Calculated properties

compound & space group & system & theory & configuration-coordinate difference ΔQ between the q = 0 and q = -1 equilibrium geometries [amu^½ Å] & largest atom displacement on changing charge state, 0/-1 [Å] \\
\hline
4H-carborundum & P6$_3$mc & pair made of a vanadium atom occupying a Si lattice site and interstitial H, at the h site of Si, total magnetic moment 2 μ_B for q = 0 and 1 μ_B for q = -1, metastable configuration for q = 0 & DD-r2SCAN & 2.98 & 1.55 \\